Task: estimate the r2SCAN+rVV10 result for the band of the Si-O stretch of OH bonded to Hf and Si (mixed with the torsion of OH bonded to Si; 2 modes per cell) at the reacting site before the step Hf-O-H* + SiH3(NiPr2) → Hf-O-SiH3* + HNiPr2 (earlier: HfCl4 binds at O-H and loses Cl as HCl, then H2O replaces the grafted group's Cl with OH, releasing HCl (three times)) on hydroxylated α-cristobalite SiO₂(101) (single silanols, 4.9 OH/nm²) (1.6 nm² surface cell).
Answer: mean internuclear distance r of the bonds taking part in the stretch 1.668 Å, k∥ (Cartesian, interatomic, along the bond) 19.9 eV/Å² and proportion of the band due to the named motion 48 %